Relaxed structures from a DFT study of gaseous Hf(NHMe)(NMe2)3; name: tris(dimethylamido)(methylamido)hafnium

They can include metastable forms and fragments. An ion may have rearranged or come apart. Learned potentials proposed many of the starting structures.

The neutral form of Hf(NHMe)(NMe2)3 (7 C, 22 H, 1 Hf and 4 N atoms, singlet), relaxed in ωB97X-D3(BJ):
34
pbc="F F F"
Hf 0.335 0.03 0.066
C 2.382 -2.342 -0.208
N 2.144 -0.942 0.11
H 1.444 -2.813 -0.548
H 2.731 -2.929 0.662
H 3.12 -2.477 -1.02
H 2.99 -0.492 0.438
C -2.018 -1.421 1.63
N -1.187 -1.296 0.454
C -1.543 -2.238 -0.588
H -3.09 -1.256 1.4
H -1.728 -0.679 2.391
H -1.935 -2.425 2.092
H -1.408 -3.29 -0.267
H -2.598 -2.124 -0.912
H -0.914 -2.084 -1.484
C 0.587 1.133 2.797
N 0.335 1.548 1.43
C 0.112 2.969 1.292
H 1.482 1.626 3.226
H -0.269 1.35 3.467
H 0.769 0.042 2.844
H -0.076 3.225 0.238
H 0.987 3.56 1.631
H -0.761 3.31 1.885
C 0.9 0.853 -2.973
N 0.047 0.795 -1.808
C -1.28 1.33 -2.045
H 0.473 0.288 -3.827
H 1.056 1.894 -3.319
H 1.886 0.421 -2.744
H -1.255 2.402 -2.324
H -1.814 0.787 -2.851
H -1.902 1.245 -1.134

The cation of Hf(NHMe)(NMe2)3 (7 C, 22 H, 1 Hf and 4 N atoms, charge +1, doublet), relaxed in ωB97X-D3(BJ):
34
pbc="F F F"
Hf 0.504 -0.085 -0.121
C 2.085 -1.996 1.558
N 1.799 -1.599 0.178
H 1.457 -1.411 2.256
H 3.133 -1.81 1.844
H 1.86 -3.06 1.741
H 2.356 -2.125 -0.483
C -1.729 -2.109 1.084
N -1.523 -1.024 0.159
C -2.707 -0.563 -0.521
H -2.56 -1.876 1.773
H -0.816 -2.323 1.653
H -2.016 -3.016 0.519
H -3.262 -1.415 -0.952
H -3.378 -0.076 0.211
H -2.447 0.154 -1.312
C -0.484 2.358 0.942
N 0.462 1.312 1.319
C 1.148 1.583 2.57
H -1.28 2.48 1.699
H 0.01 3.335 0.799
H -0.987 2.108 -0.015
H 1.876 0.789 2.791
H 0.436 1.646 3.412
H 1.698 2.539 2.521
C 0.332 1.889 -2.679
N 0.442 0.612 -1.997
C 0.632 -0.515 -2.907
H 1.231 2.094 -3.286
H -0.541 1.91 -3.357
H 0.224 2.708 -1.953
H -0.219 -0.627 -3.603
H 1.557 -0.42 -3.501
H 0.707 -1.468 -2.342

The anion of Hf(NHMe)(NMe2)3 (7 C, 22 H, 1 Hf and 4 N atoms, charge -1, doublet), relaxed in ωB97X-D3(BJ):
34
pbc="F F F"
Hf 0.692 -0.067 0.408
C 1.876 -2.398 -1.323
N 2.113 -1.519 -0.193
H 0.889 -2.175 -1.768
H 1.858 -3.476 -1.053
H 2.619 -2.285 -2.141
H 3.009 -1.695 0.236
C -2.265 -1.003 0.655
N -0.882 -1.411 0.73
C -0.761 -2.836 0.924
H -2.801 -1.484 -0.194
H -2.341 0.088 0.527
H -2.831 -1.266 1.577
H -1.262 -3.174 1.859
H -1.224 -3.415 0.091
H 0.299 -3.123 0.988
C -0.868 1.341 2.775
N -0.183 1.526 1.519
C 0.115 2.92 1.297
H -0.277 1.713 3.642
H -1.845 1.877 2.801
H -1.071 0.272 2.953
H 0.66 3.055 0.349
H 0.746 3.355 2.105
H -0.81 3.541 1.245
C 1.592 0.868 -2.486
N 0.602 0.921 -1.437
C -0.566 1.662 -1.848
H 1.203 0.376 -3.407
H 1.931 1.883 -2.79
H 2.475 0.306 -2.149
H -0.322 2.711 -2.128
H -1.066 1.206 -2.733
H -1.304 1.707 -1.031

The neutral form of Hf(NHMe)(NMe2)2 (5 C, 16 H, 1 Hf and 3 N atoms, doublet), relaxed in ωB97X-D3(BJ):
25
pbc="F F F"
Hf -0.273 -0.173 0.153
C -2.951 1.26 1.129
N -2.238 0.077 0.67
H -3.799 1.523 0.471
H -2.275 2.131 1.131
H -3.343 1.152 2.157
H -2.868 -0.717 0.622
C 2.266 1.611 -0.366
N 1.046 1.368 0.374
C 0.781 2.386 1.373
H 2.241 2.584 -0.894
H 3.156 1.614 0.294
H 2.419 0.832 -1.131
H -0.136 2.145 1.941
H 1.602 2.463 2.112
H 0.64 3.389 0.922
C -0.756 -2.895 -1.096
N 0.248 -1.888 -0.815
C 1.565 -2.26 -1.287
H -1.745 -2.575 -0.721
H -0.867 -3.081 -2.182
H -0.519 -3.863 -0.612
H 1.587 -2.398 -2.387
H 2.303 -1.481 -1.035
H 1.915 -3.204 -0.826

The cation of Hf(NHMe)(NMe2)2 (5 C, 16 H, 1 Hf and 3 N atoms, charge +1, singlet), relaxed in ωB97X-D3(BJ):
25
pbc="F F F"
Hf 0.258 0.645 -0.31
C 3.059 0.643 0.698
N 2.206 0.259 -0.434
H 2.471 1.22 1.435
H 3.471 -0.233 1.223
H 3.892 1.288 0.377
H 2.728 -0.237 -1.146
C -2.006 -1.112 -1.758
N -0.783 -0.327 -1.683
C -0.021 -0.318 -2.935
H -2.524 -1.112 -0.789
H -2.69 -0.704 -2.521
H -1.78 -2.159 -2.024
H 0.308 -1.33 -3.223
H 0.893 0.306 -2.838
H -0.613 0.111 -3.761
C 0.018 0.055 2.839
N -0.468 0.424 1.517
C -1.917 0.632 1.462
H 1.103 -0.119 2.813
H -0.193 0.852 3.573
H -0.468 -0.871 3.187
H -2.478 -0.286 1.71
H -2.233 1.436 2.147
H -2.234 0.936 0.441

The anion of Hf(NHMe)(NMe2)2 (5 C, 16 H, 1 Hf and 3 N atoms, charge -1, singlet), relaxed in ωB97X-D3(BJ):
25
pbc="F F F"
Hf -0.286 -0.305 0.671
C -3.438 0.8 1.117
N -2.111 0.289 1.358
H -4.238 0.062 1.337
H -3.541 1.075 0.055
H -3.667 1.712 1.707
H -2.002 -0.002 2.347
C 2.163 1.28 -0.526
N 1.131 1.212 0.478
C 1.115 2.389 1.312
H 2.058 2.179 -1.175
H 3.184 1.327 -0.082
H 2.125 0.399 -1.186
H 0.314 2.319 2.066
H 2.071 2.529 1.864
H 0.941 3.319 0.723
C -0.588 -2.212 -1.921
N 0.16 -1.693 -0.809
C 1.474 -2.281 -0.69
H -1.58 -1.731 -1.968
H -0.083 -2.025 -2.896
H -0.75 -3.311 -1.848
H 2.116 -2.064 -1.574
H 1.99 -1.884 0.207
H 1.442 -3.384 -0.567
